Computed values

[HSE06+D3(BJ)] Hf2 S8 Sn1 V1 [P2/m, No. 10], 2D sheet, 1-layer slab: conduction band minimum below the vacuum level = 5.93 eV
[r²SCAN] Ba1 Cd1 O2(001) surface [Pnma, No. 62], film thickness 11.9 Å: conduction band minimum below the vacuum level = 3.54 eV
[DFT-LDA] Al3 Ga1 In1 Sb5(010) surface [Imm2, No. 44], film thickness 6.6 Å: conduction band minimum below the vacuum level = 4.88 eV
[HSE] Br1 O4 Tl1(001) surface [Pnma, No. 62], film thickness 11.4 Å: conduction band minimum below the vacuum level = 3.60 eV
[HSE] SrNi2F6 [P-31m], (11-20) surface, 10.4 Å film: conduction band minimum below the vacuum level = 2.81 eV
[GGA-PBEsol] Ca3N2 (calcium nitride) [P-3m1, No. 164], (11-20) face, film thickness 9.6 Å: conduction band minimum below the vacuum level = 2.22 eV
[GGA-PBEsol] As1 Ga4 N2 P1(010) surface [Cm, No. 8], film thickness 7.1 Å: conduction band minimum below the vacuum level = 4.34 eV
[HSE] La3CuO6, (110) film, about 10 Å thick (on the ordered crystal's own axes), with S for the outermost O: conduction band minimum below the vacuum level = 4.89 eV